Calculated properties

r2SCAN+rVV10 run on polar orthorhombic (Pca21) Hf0.5Zr0.5O2 with Sr on 6.25% of the cation sites and Ta on 12.5% of the cation sites, stress-free, one quasi-random Hf13Zr13Ta4Sr2O64 cell finished: average Bader charge of Ta = 3.03 e, average Bader charge of Hf = 2.73 e, average Bader charge of Zr = 2.69 e, average Bader charge of Sr = 1.59 e, average Bader charge of O = -1.34 e